Calculated properties

CdS in Cm, no. 8 by DFT-PBEsol → mean electron effective mass 0.11 m_e; vs measured: CdS (hexagonal, P63mc): electron mass 0.21 m_e
ordered Cs<sub>0.5</sub>Rb<sub>0.5</sub>Ag<sub>3</sub>TeS in Cm, no. 8 by HISS+SOC → mean electron effective mass 0.54 m_e
ZrGeO4 in P21/c by DFT-PBEsol → mean electron effective mass 0.53 m_e
NiO<sub>2</sub> in R-3m, no. 166, 2D form, 4-layer by TASK → mean electron effective mass 0.96 m_e
ThOI<sub>2</sub> in R3m, no. 160 by rVV10 → mean electron effective mass 0.70 m_e
Cd<sub>2</sub>MgSSe<sub>2</sub> in Imm2, no. 44 by vdW-DF → mean electron effective mass 0.15 m_e
AgNa<sub>4</sub>Cl<sub>5</sub> in R-3m, no. 166 by DFT-HSE06 → mean electron effective mass 0.45 m_e
ordered WSe<sub>0.5</sub>Te<sub>1.5</sub> in Cm, no. 8 by MVS → mean electron effective mass 0.55 m_e